Computed values

compound & case & method & remark & lg(r$_{net}$ / s⁻¹) per site, competing pathways excluded, T = 150 °C & lg(r$_{net}$ / s⁻¹) per site, competing pathways excluded, T = 250 °C & lg(r$_{net}$ / s⁻¹) per site, competing pathways excluded, T = 350 °C & lg(r$_{net}$ / s⁻¹) per site, competing pathways excluded, T = 450 °C \\
\hline
dried a-SiO$_{2}$ substrate with strained Si exposed at the surface and free OH at 1.4 groups/nm² & reaction O-H* + PCl3 → O-PCl2* + HCl, 1.45 nm² surface unit cell, gas-phase pressure of 10 Pa & transition-state theory on optB88-vdW//r2SCAN+rVV10 & r2SCAN+rVV10 missed its lab check on sticking probabilities; one patch of a glass that a learned potential made; the slab has a lower form; with estimated vibrations & -7.8 & -6.4 & -5.5 & -4.7 \\